Calculations on orthorhombic V$_{42}$Ga$_{13}$BC$_{14}$ in Amm2 (nonmagnetic calculation) with r2SCAN yield an E$_{f}$ of -0.49 eV per atom.